Simulation summary

We ran revPBE on Nb2WVO8 (C2/m) (+1.6% biaxial strain in the (100) plane, other dimensions held) (remark: not the ground state) and found that its electronic DOS in a window of about ±0.4 eV centered on the Fermi energy is 0.556 states/eV per atom, its spin polarisation near the Fermi level is 13.35 % and its largest local spin magnetic moment μ_spin is 2.008 μ_B.